* monoclinic P21/c Hf<sub>0.25</sub>Zr<sub>0.75</sub>O<sub>2</sub> doped with 6.25% Ti on the cation sites, zero pressure, one Zr<sub>23</sub>Hf<sub>7</sub>Ti<sub>2</sub>O<sub>64</sub> SQS: DFT (r2SCAN) (remark: not checked against measurements) total energy relative to the ferroelectric orthorhombic phase (Pca21) -54.9 meV per formula unit
* amorphous indium zinc oxide with an atomic In:Zn ratio of 1:2, Zn atom (bonded to 4 O; 2.40 Å from the defect) at interstitial H (charge -1; as a hydroxyl; nearest metals Zn at 2.2 Å, Zn at 2.4 Å, Zn at 2.5 Å, Zn at 2.5 Å and Zn at 2.6 Å): LAK on r2SCAN geometries (remark: such values missed their lab check; a learned potential made the glass; it may ionize in a larger cell; metals trap two of the electrons, and in HSE06 such forms are almost never as stable as charge +1; includes a lasting rearrangement of the glass) ⁶⁷Zn C_Q 25.0 MHz
* AlN, S<sub>N</sub>–Ge<sub>Al</sub> complex, most stable configuration of each charge state: hybrid DFT (HSE06) (remark: not checked against measurements) ε(0/1-) − E<sub>v</sub> 5.24 eV, pressure coefficient of ε(0/-1) − E<sub>V</sub> 28 meV/GPa, pressure coefficient of the (0/-1) transition level relative to the conduction band, as depth below the CBM 16 meV/GPa
* amorphous mixed oxide of indium, gallium and zinc in the atomic proportions 1:1:2, Ga atom (bonded to 4 O; 2.33 Å from the defect) at interstitial H (charge -1; as a hydroxyl; nearest metals Ga at 2.3 Å, Ga at 2.4 Å, In at 2.8 Å, In at 2.8 Å and Zn at 2.9 Å): DFT (r2SCAN) (remark: such values missed their lab check; a learned potential made the glass; it may ionize in a larger cell; metals trap two of the electrons, and in HSE06 such forms are almost never as stable as charge +1; includes a lasting rearrangement of the glass) C_Q(⁷¹Ga) -10.1 MHz, η (EFG) 0.53
* reaction AlH(N(CH3)3)* → Al(N(CH3)3)* + H* on Al-terminated D023-ZrAl3(110): harmonic transition-state theory on rev-vdW-DF2 (remark: this method missed its lab check on barriers) log10 of the forward rate constant in s⁻¹ at 200 °C 9.1, log10 of the forward rate constant in s⁻¹ at 300 °C 9.8, log10 of the forward rate constant in s⁻¹ at 400 °C 10.3, log10 of the site-normalized backward rate constant in s⁻¹ at unit coverages, 300 °C 9.8
* monoclinic HfO2 [P21/c], F on O's site next to Zr on Hf's site, charge 0, spin 1/2, on the O site with 3 Hf at a mean 2.08 Å, about C1 symmetry, nucleus: Hf with 7 O at 2.05 to 2.28 Å, 3.57 Å from the atom with the most spin: r2SCAN on HSE06 geometries (remark: hardly checked against measurements for such a metal; the isotropic part lacks core polarization) isotropic component of the ¹⁷⁷Hf hyperfine tensor 5.10 MHz, axial part (A∥ − A<sub>iso</sub>)/2 of the ¹⁷⁷Hf hyperfine tensor 0.38 MHz
* GaN, S<sub>N</sub>–Li<sub>Ga</sub> complex, charge 0, spin 1/2, about Cs symmetry, nucleus: Ga with 4 N at 1.94 to 1.95 Å, 3.52 Å from the atom with the most spin: r2SCAN on HSE06 geometries C<sub>Q</sub>(⁶⁹Ga) 1.90 MHz, spin-up minus spin-down electron count in the atom's Voronoi cell -0.002 electrons
* the reaction HCOOH* → HCO* + OH* on Ir(211) precovered with 1.8 CH2CHCH2 per nm², 1.09 nm² cell: rev-vdW-DF2 (remark: not checked against measurements) reaction energy for separately adsorbed reactants and products -0.73 eV
* BH<sub>2</sub> on Mo(321) with 7.2 preadsorbed Br atoms per nm², supercell area of 1.11 nm²: rev-vdW-DF2 net charge of the adsorbed species by Bader analysis -0.75 e, work function change upon adsorption, ΔΦ -0.05 eV, highest unscaled harmonic adsorbate frequency ω<sub>max</sub> 2455 cm-1
* amorphous In-Ga-Zn oxide (In:Ga:Zn = 2:1:2), O atom (neighbours Zn at 2.05 Å (which has 4 O), In at 2.08 Å (4 O), In at 2.10 Å (6 O), In at 2.17 Å (5 O); 2.25 Å from the defect) at an O vacancy (charge +2; the missing O was bonded to 1 In and 3 Zn; nearest metals Zn at 1.9 Å, Zn at 2.4 Å, Zn at 2.4 Å, In at 2.6 Å and Zn at 3.1 Å), 1 eV broadening, energy scale calibrated to ZnO's measured peak: LAK with a full core hole on r2SCAN geometries (remark: not checked against measurements; a learned potential made the glass) O K-edge absorption cross section at the 1st of 3 peaks 0.95 Mb, σ<sub>peak</sub> (O K-edge, 2nd of 3 peaks) 0.65 Mb, σ<sub>peak</sub> (O K-edge XAS, peak 3 of 3) 0.50 Mb
* 4-layer stack of WSi2N4 in AbBcBbA BcCaCcB CaAbAaC AbBcBbA stacking, stacking sequence read from the bottom up, capital letters denote anions: rev-vdW-DF2 (remark: not checked against measurements; this method probably binds layers somewhat too strongly) interlayer E<sub>bind</sub> (per interface) 23.63 meV/Å²
* α-quartz SiO<sub>2</sub>(0001) with a bare, siloxane-reconstructed surface, etch step (*O)2SiF2 + HF(g) → (*O)SiF3 + *OH (HF breaking the Si-O back bond; once the site has reacted with 2 HF), cell area 1.44 nm²: RPBE//r2SCAN+rVV10 (remark: not checked against measurements) adsorption energy ΔE<sub>ads</sub> of the unreacted species (more negative = more strongly bound) -0.01 eV, product energy relative to the separated reactants -0.07 eV, net energy change from non-interacting reactants to product at the preferred site among those tested -0.40 eV